rev-vdW-DF2 run on reaction WH2Cp2* + H* → WH2(Cp)* + CpH* on W(110) (remark: this method puts whole depositions too far uphill) finished: ΔE_rxn (species adsorbed separately) = 0.32 eV
rev-vdW-DF2 run on surface reaction CH3CCHC(CH3)O_ads → CH3C(CH)O_ads + CH3C_ads at the Al/Co-terminated (110) surface of CoAl (remark: not checked against measurements) finished: ΔE_rxn (species adsorbed separately) = -0.56 eV
rev-vdW-DF2 run on reaction Ti(NH2)CpCl2* → TiCp(NH)Cl2* + H* on N/Ti-terminated TiN(100) (remark: this method puts whole depositions too far uphill) finished: ΔE_rxn (species adsorbed separately) = 0.98 eV
r²SCAN+rVV10//rev-vdW-DF2 run on the reaction Mo(CO)* → Mo* + CO* on Mo(111) (remark: this method puts whole depositions too far uphill) finished: ΔE_rxn (species adsorbed separately) = -0.15 eV
rev-vdW-DF2//r²SCAN+rVV10 run on fluorinated β-Ga2O3(010), with 11.6 F per nm², ligand transfer F* + Al(CH3)3 → CH3* + AlF(CH3)2, which hands CH3 to a top Ga atom (originally bonded to 3 F and 2 O; already with 2 CH3 in place of as many F; already 2.8 Å from its original site), 1.37 nm² cell (remark: not checked against measurements; a surface atom is also pulled from its site; other bonds change too; the surface is metastable, as it has a lower form) finished: energy change of reaction, separated reactants to products after desorption = -0.35 eV, energy to desorb the gaseous product = 0.90 eV
RPBE//rev-vdW-DF2 run on reaction MoCl5* + Si* → MoCl4* + SiCl* on Si-terminated hexagonal MoSi2(10-11) (remark: this method puts whole depositions too far uphill; the surface itself rearranges) finished: ΔE_rxn (species adsorbed separately) = -0.67 eV
r²SCAN+rVV10//rev-vdW-DF2 run on CHCHCHCHCHO* → CHCHCCHCHO* + H* on Cu(111) (remark: not checked against measurements) finished: ΔE_rxn (species adsorbed separately) = 0.33 eV
optB88-vdW//rev-vdW-DF2 run on the reaction CHCH(C)O* → CHCHO* + C* on Rh(211) (remark: not checked against measurements) finished: ΔE_rxn (species adsorbed separately) = -0.89 eV
rev-vdW-DF2 on r²SCAN+rVV10 geometries run on hydrogenated amorphous silicon carbonitride (SiCN:H) with 21% H (modelled as Si46N32C26H28), reaction Si-C + H2O → Si-OH + H-C of one molecule with one Si-C bond, at one 1.9 Å bond picked as typical, with the attacked Si bonded to 2 N and 2 C, and the leaving C to 2 H and 2 Si at angles of 107°, 110° and 112° to the bond (remark: the same calculation in r2SCAN+rVV10 missed its lab check on reaction energies; the glass is a bond-switching model; this glass's gap and easiest reactions may be those of defects) finished: energy of the product minus that of the free molecule plus the empty glass = -0.31 eV
rev-vdW-DF2 run on Al(C2H5)3Cl* dissociation to Al(C2H5)2Cl* + C2H5* on Al3Ti(110)-Al (remark: this method puts whole depositions too far uphill) finished: ΔE_rxn (species adsorbed separately) = -0.31 eV
r²SCAN+rVV10//rev-vdW-DF2 run on the reaction AlCl3* → AlCl2* + Cl* on Al/Rh-terminated RhAl(110) (remark: this method puts whole depositions too far uphill) finished: ΔE_rxn (species adsorbed separately) = -0.18 eV
rev-vdW-DF2 run on reaction (Cp)* → cyclo[CCHCHCHCH]* + H* on Ni-terminated δ-Ni2Si(100) (axes b < a < c) (remark: not checked against measurements) finished: ΔE_rxn (species adsorbed separately) = 0.65 eV
rev-vdW-DF2 run on reaction Rh(CH3C(O)CHC(CH2)O)(acac)2* → Rh(acac)2* + CH3C(O)CHC(CH2)O* on Si-terminated MnP-type RhSi(011) (axes b < a < c), acac: acetylacetonate (remark: this method puts whole depositions too far uphill) finished: ΔE_rxn (species adsorbed separately) = -1.48 eV
r²SCAN+rVV10//rev-vdW-DF2 run on Si(CH3)3(OC(CF3)(CHC(CF3)(O)))* → Si(CH3)2(OC(CF3)(CHC(CF3)(O)))* + CH3* on the Ir(111) surface (remark: not checked against measurements) finished: ΔE_rxn (species adsorbed separately) = -0.86 eV
r²SCAN+rVV10//rev-vdW-DF2 run on surface decomposition of Ru(OH)* to Ru* + OH* over Ru(0001) (remark: this method puts whole depositions too far uphill) finished: ΔE_rxn (species adsorbed separately) = 0.28 eV
PBE0-D3(BJ) on r²SCAN+rVV10 geometries run on Si2N2O with an amorphous structure, reaction Si-N + H2O → Si-OH + H-N of one molecule with one Si-N bond, at one 1.88 Å bond picked for a low transition state, with the attacked Si bonded to 4 N, and the leaving N to 3 Si at angles of 89° and 156° to the bond (remark: the same calculation in r2SCAN+rVV10 missed its lab check on reaction energies; a learned potential made the glass) finished: energy of the product minus that of the free molecule plus the empty glass = -1.43 eV
r²SCAN+rVV10//rev-vdW-DF2 run on reaction H2* + Cl* → HCl* + H* on Si-terminated ZrSi2(021) (axes c < a < b) (remark: not checked against measurements) finished: ΔE_rxn (species adsorbed separately) = 1.04 eV
optB88-vdW//rev-vdW-DF2 run on the reaction CH2NCH2* → CH2NCH* + H* on Mo/N-terminated β-Mo2N(001) (remark: not checked against measurements; the program warned about an electronic state) finished: ΔE_rxn (species adsorbed separately) = -0.10 eV
optB88-vdW//rev-vdW-DF2 run on formation of SiI2OC(CH3)(CHC(CH3)(O))* and I* from SiI3OC(CH3)(CHC(CH3)(O))* on the IrSi(011) surface terminated by Si atoms (axes chosen so that b < a < c) (remark: not checked against measurements; a lower, chelated state may have been missed) finished: ΔE_rxn (species adsorbed separately) = -1.77 eV
RPBE//r²SCAN+rVV10 run on clean Si(001)-(2×1) with one subsurface P atom just below the reaction site, reaction AsH3(g) → AsH2* + H* (dissociative adsorption) at the two atoms of one dimer (bare Si and bare Si), 2.36 nm² cell (remark: not checked against measurements) finished: reaction energy relative to the separated reactants = -1.87 eV
HSE06-D3(BJ)//r²SCAN+rVV10 run on fluorinated alpha-Al2O3(0001), 15.3 F/nm², ligand transfer F* + AlCl(CH3)2 → Cl* + AlF(CH3)2, which hands Cl to a top Al atom (originally bonded to 3 O and 3 F; already with 1 Cl in place of as many F), 1.37 nm² cell (remark: not checked against measurements; a surface atom is also pulled from its site) finished: energy of the adsorbed product state with respect to the separated reactants = 0.51 eV
rev-vdW-DF2 run on reaction HMe-amd* → Me-amd* + H* on Sc/Si-terminated ScSi(010) (axes c < a < b), HMe-amd: N,N'-dimethylacetamidine, Me-amd: N,N'-dimethylacetamidinate (remark: not checked against measurements; the program warned about an electronic state) finished: ΔE_rxn (species adsorbed separately) = -1.26 eV
ωB97M-V//r²SCAN+rVV10 run on non-crystalline TiO2 with 4.1 surface OH groups per square nanometer, reaction Ru(tmm)(CO)3 → Ru(tmm)(CO)2* + CO (Ru(tmm)(CO)3 = tricarbonyl(trimethylenemethane)ruthenium) at a full inhibitor layer of acetylacetone (enol) (bound by Hacac + OH* → C5H7O2* + H2O; 2.0 per nm²), less one molecule per cell,, 1.46 nm² cell (remark: not checked against measurements; one patch of a glass that a learned potential made) finished: final-state energy with products adsorbed, relative to reactants at infinite separation = 0.24 eV, ΔEr for non-interacting reactants going to non-interacting products = 0.52 eV
r²SCAN+rVV10 run on H-terminated Si(001)-(2×1), reaction H* + H* → H2(g) (recombinative desorption) with one atom from each of two neighbouring top atoms that aren't dimerised (SiH-H and SiH-H), 2.36 nm² cell (remark: not checked against measurements) finished: reaction energy with products at infinite separation = 0.20 eV, ΔEr to the adsorbed product state, prior to desorption = 0.17 eV, desorption energy of the volatile product = 0.03 eV
ωB97M-V//r²SCAN+rVV10 run on wurtzite-phase ZnO(0001) hydroxylated to a coverage of 5.6 bridge-bonded OH per nm², reaction aniline → NHPh* + H* (by N-H scission), 1.08 nm² cell (remark: not checked against measurements; the polar slab has an unscreened field) finished: final-state energy with products adsorbed, relative to reactants at infinite separation = -1.21 eV
RPBE//rev-vdW-DF2 run on reaction cyclo[C(CH2CH3)CH2CH2CH2CH2]* → cyclo[C(CH2CH3)CH2CH2CH2CH]* + H* on Si-terminated NiSi2(111) (remark: not checked against measurements) finished: ΔE_rxn (species adsorbed separately) = 0.48 eV
RPBE//rev-vdW-DF2 run on reaction Co(Cp)* → Co* + (Cp)* on Si-terminated CoSi2(111) (remark: this method puts whole depositions too far uphill) finished: ΔE_rxn (species adsorbed separately) = 1.25 eV
rev-vdW-DF2 run on Al(CH3CH(CH2)CH3)I* → AlI* + CH3CH(CH2)CH3* on the Al-terminated Al3Ta(110) surface (remark: this method puts whole depositions too far uphill; the surface itself rearranges) finished: ΔE_rxn (species adsorbed separately) = 0.58 eV
rev-vdW-DF2 run on HN(CH3)2* → CH3NHCH2* + H* on Ni(111) (remark: not checked against measurements) finished: ΔE_rxn (species adsorbed separately) = 0.01 eV
r²SCAN+rVV10 run on Ta(110) (clean surface), reaction BuSH → SBu* + H* (by S-H scission; BuSH = butanethiol), 1.23 nm² cell (remark: not checked against measurements) finished: reaction energy from the separated reactants to the adsorbed products, with the surface annealed = -4.82 eV
RPBE//rev-vdW-DF2 run on AlH(CH3)2Cl* + TiCl3* ⟶ Al(CH3)2Cl* + TiHCl3* step at the Al-terminated γ-TiAl (110) slab (remark: this method puts whole depositions too far uphill; a bond is so stretched that an adsorbate may be little more than its pieces; may include the slab's own magnetism) finished: ΔE_rxn (species adsorbed separately) = -0.53 eV
optB88-vdW//rev-vdW-DF2 run on CHNH2* → CHNH* + H* on Hf/N-terminated HfN(100) (remark: not checked against measurements; the program warned about an electronic state) finished: ΔE_rxn (species adsorbed separately) = -1.13 eV